When Ag transport along the Σ7 symmetric tilt grain boundary of fcc Au (boundary plane (321), tilt axis [-111]) is calculated with DFT-r2SCAN (remark: this method missed its lab check), the energy change on segregation from the lowest-energy site in bulk Au (negative if energetically favourable) is -0.01 eV.